Calculated properties

When a neutral Ag antisite on the La site (14-fold site) in La5Ag2In [I4/mcm, No. 140] (32-atom supercell) is calculated with HSE06, the DOS near E_F (about ±0.4 eV) is 0.945 states/eV per atom. We ran PBEsol on AuAgCu2 [P4/mmm] and found that its DOS near E_F (about ±0.4 eV) is 0.276 states/eV per atom. We ran MS1 on Sn substituting for As in BiAsSe [Pnma] (1 in 8) and found that its DOS near E_F (about ±0.4 eV) is 0.176 states/eV per atom. When a neutral O interstitial in TaCo4Ag [F-43m] (24-atom cell) is calculated with HISS, the DOS near E_F (about ±0.4 eV) is 0.248 states/eV per atom, the spin polarization ratio near the Fermi energy is 1.51 %, the total spin moment m_s of the cell is 25.84 μB and the maximum site-projected spin moment is 2.102 μB. We ran r2SCAN+rVV10 on a Cd dopant on a Ga site (5-fold site) in CaNiGa6 [P4/mmm, No. 123] (1/24 substitution) (remark: doubtful: the average over energy may be far from the value at the Fermi level itself, and can even change the other way) and found that its DOS near E_F (about ±0.4 eV) is 0.265 states/eV per atom. When a Sc dopant on a Zr site in ZrPdAg [P4/nmm, No. 129] (1/8 substitution) is calculated with r2SCAN+SOC, the DOS near E_F (about ±0.4 eV) is 0.657 states/eV per atom. We ran PBEsol on MgY3Cu8 [Cm, No. 8] and found that its DOS near E_F (about ±0.4 eV) is 0.597 states/eV per atom. When Zn substituting for Al in TiRhCuAl [F-43m] (1 in 8) is calculated with rev-vdW-DF2, the DOS near E_F (about ±0.4 eV) is 0.720 states/eV per atom. We ran MGGAC on WInO4 [Pmmm, No. 47] and found that its DOS near E_F (about ±0.4 eV) is 0.292 states/eV per atom. When Sn substituting for Ga (site 1 of 3) in Ca2IrPd3Ga4 [C222] (1 in 12) is calculated with PBEsol, the DOS near E_F (about ±0.4 eV) is 0.437 states/eV per atom. When a Se dopant on a P site (next to 6 Hf and 3 Os) in HfOsP [P31m, No. 157] (1/9 substitution) is calculated with SCAN, the DOS near E_F (about ±0.4 eV) is 0.409 states/eV per atom. We ran r2SCAN+SOC on Ta4AlGe [I422, No. 97] and found that its DOS near E_F (about ±0.4 eV) is 0.543 states/eV per atom. When a neutral Al antisite on the Co site in CoGa4Al [I4/mcm, No. 140] (24-atom supercell) is calculated with PBEsol, the DOS near E_F (about ±0.4 eV) is 0.291 states/eV per atom. We ran r²SCAN on Sc3Ru2In3 [P-62m, No. 189] and found that its DOS near E_F (about ±0.4 eV) is 0.652 states/eV per atom. We ran optB88-vdW on a Cu dopant on a Pt site (next to 3 Al and 5 Ru) in Ru3Pt4NiAl4 [Cm, No. 8] (1/12 substitution) and found that its DOS near E_F (about ±0.4 eV) is 0.724 states/eV per atom. We ran MS1 on Au13Ag3 [Amm2, No. 38] (remark: doubtful) and found that its DOS near E_F (about ±0.4 eV) is 0.274 states/eV per atom. We ran MS0 on a Ga dopant on an Au site in AuAl [Pnma, No. 62] (12.5% Ga doping) (remark: doubtful: the cells may differ in a second way, such as a distortion that only some of them made, so their differences needn't come from the stated change) and found that its DOS near E_F (about ±0.4 eV) is 0.243 states/eV per atom. We ran HSE06 on a Ge dopant on an Al site in LaGa2Al2 [I4/mmm, No. 139] (25% Ge doping) and found that its DOS near E_F (about ±0.4 eV) is 0.377 states/eV per atom. When a Sn dopant on a P site (4-fold site) in WP2 [Cmc21, No. 36] (1/24 substitution) is calculated with PBEsol, the DOS near E_F (about ±0.4 eV) is 0.222 states/eV per atom. We ran HSE06 on a Co dopant on a Ta site in A15 Ta3Au (1/24 substitution) and found that its DOS near E_F (about ±0.4 eV) is 0.789 states/eV per atom. We ran BEEF-vdW on the neutral O interstitial in Lu5Tl3 [P63/mcm, No. 193] (32-atom supercell) and found that its DOS near E_F (about ±0.4 eV) is 0.888 states/eV per atom. We ran r²SCAN on ordered Ta2.5Nb0.5Te4 [Pm, No. 6] and found that its DOS near E_F (about ±0.4 eV) is 0.380 states/eV per atom and its mixing energy relative to Nb3Te4 and Ta3Te4 in the P63/m structure is -0.943 meV per atom. When Fe5Co3B8 [Cm, No. 8] is calculated with r²SCAN (remark: doubtful), the DOS near E_F (about ±0.4 eV) is 0.502 states/eV per atom, the spin polarization ratio near the Fermi energy is -43.21 % and the maximum site-projected spin moment is 1.656 μB. We ran PBEsol on a Ge dopant on a Co site in L21 MnCo2Si (1/16 substitution) and found that its DOS near E_F (about ±0.4 eV) is 0.440 states/eV per atom, its spin polarization ratio near the Fermi energy is 23.56 %, its total spin moment m_s of the cell is 40.81 μB and its maximum site-projected spin moment is 3.010 μB. We ran rMS-RPBEl on a neutral Se antisite on the S site (site 2 of 3) in a sheet of NbWS3Se (36-atom supercell) and found that its DOS near E_F (about ±0.4 eV) is 0.416 states/eV per atom. We ran HSE06 on SrCa3Ag8Al8 [I4mm, No. 107] and found that its DOS near E_F (about ±0.4 eV) is 0.425 states/eV per atom and its mixing energy relative to SrAg2Al2 and CaAg2Al2 in the P4/nmm structure is 0.504 meV per atom. When Fe3Ga (Fm-3m) is measured, the ordered moment is 2.18 μB (for Fe, 298 K, site D). When Fe3Ga [Cmcm, No. 63] is calculated with r²SCAN, the DOS near E_F (about ±0.4 eV) is 0.553 states/eV per atom, the spin polarization ratio near the Fermi energy is -41.09 % and the maximum site-projected spin moment is 2.477 μB. We ran LDA on SrMg6Zn4 [P-6m2, No. 187] (remark: doubtful) and found that its DOS near E_F (about ±0.4 eV) is 0.374 states/eV per atom. When Ag3Cu2 [R-3m, No. 166] is calculated with vdW-DF3-opt2, the DOS near E_F (about ±0.4 eV) is 0.286 states/eV per atom. We ran HSE06 on Sn substituting for Zr (site 2 of 4) in Zr4NbC2N3 [R3m] (6.25% Sn) (remark: doubtful: the cells may differ in a second way, such as a distortion that only some of them made, so their differences needn't come from the stated change) and found that its DOS near E_F (about ±0.4 eV) is 0.187 states/eV per atom. When Ga substituting for Si (site 2 of 4) in Ba2Mg3Si4 [P-1] (1 in 16) is calculated with PBEsol, the DOS near E_F (about ±0.4 eV) is 0.289 states/eV per atom. When a neutral Sc monovacancy (next to 4 Cu and 4 Zn) in Sc3Cu2Zn [P-3m1, No. 164] (36-atom supercell) is calculated with HISS, the DOS near E_F (about ±0.4 eV) is 0.544 states/eV per atom.